crystal  space group  system  functional  calculated band gap [eV]
InBSb2  P-4m2  -  HSEsol  0.00
Pb2HfZrO6  P4mm  superlattice with 2/2 periodicity  DFT-PBE  2.16